| crystal | symmetry | system | method | remark | electron-wind parameter K = ρZ_wind for I ∥ jump vector, counted negative when the wind drives the atom along the electron flow [μΩ-cm] |
|---|---|---|---|---|---|
| Rh | Fm-3m | jump of one solute Sb atom into a neighboring Rh vacancy, 2.69 Å jump with fractional vector 0, 0.5, 0.5 | PBEsol + a wind-force scattering model | the same calculation in r2SCAN missed its lab check; its sign is often wrong in transition metals | 85 |